{"compound": "GaN", "system": "complex formed by a substitutional B impurity at the Ga site and Li in an interstitial position, charge state +1, Cs symmetry", "method": "PBEsol at r²SCAN's lattice", "minimum Li-N bond distance at the defect site [angstrom]": 1.873, "minimum B-N bond distance at the defect site [angstrom]": 1.588}